First-principles data

bare Cu(111) surface, Cl atom (bonded to 3 Cu of the surface; one of 2 alike) of the adsorbed product of the step WCl4* → WCl3* + Cl* (earlier: WCl5 dissociates at its bond to Cl), adsorbed at an areal density of 1.14/nm² by r²SCAN+rVV10 (remark: the product may have lower forms) → distance from Cl to the nearest surface Cu atom 2.34 Å, longest Cl–Cu bond length to the surface 2.38 Å, height above the topmost non-hydrogen atom of the adsorbate-free surface 1.9 Å